Computed values

monoclinic ZrO2 (P21/c), Mg on Zr's site next to N on O's site, charge 0, spin 1/2, on the O site with 3 Zr at a mean 2.09 Å, about C1 symmetry, nucleus: Zr with 7 O at 2.06 to 2.28 Å, 3.02 Å from the atom with the most spin; r2SCAN on HSE06 geometries; quadrupole coupling eQVzz/h of ⁹¹Zr: 33.7 MHz; net spin on the atom (in its Voronoi cell): 0.009 electrons